DFT results

- monoclinic zirconium(IV) oxide(010) in P2₁/c, no. 14, 13.1 Å film: PBEsol ionization potential 3.66 eV
- InGa5Te6 in Cm, sheet, 1 layer: HSE06 ionization potential 5.35 eV
- SrCaSTe(11-20) in R3m, no. 160, 6.6 Å film: PBE0@PBE ionization potential 4.95 eV
- mercury(II) sulfide(10-10) in P6₃mc, no. 186, 10.8 Å film: HSE06 ionization potential 5.53 eV [measured: HgS (phase not stated): ionisation energy = 5.9 eV (photoelectric threshold)]